crystal  space group  functional  remark  average Cr-site bond length (4 nearest neighbors) [angstrom]
Li6SiCrO8  Pm  PBE  doubtful  1.660